Computed values

PBEsol run on V₂Ti₂C₃ (I4/mmm, #139) finished: intrinsic resistivity at 300 K = 34.7 μΩ·cm
LDA run on Sn₂NaCsO₃ (C2, #5) (remark: doubtful: it includes the strain energy of another functional's geometry) finished: E_form = -1.46 eV per atom
r2SCAN+D3(BJ) run on Hf₄N₄At₃Br (Fmm2, #42) finished: hole eff. mass (directional harmonic avg.) = 0.435 m₀, maximum zone-centre vibrational frequency of the computational cell = 782.5 cm⁻¹, enthalpy of mixing ΔH_mix from the Pmmn end members HfNAt and HfNBr = 0.096 meV/atom
HSE06+BSE run on ordered SrS₀.₅Se₀.₅ (P4/mmm, #123), biaxial ε∥ = -0.75%, (110) plane finished: refractive index at 589 nm including excitonic effects = 2.460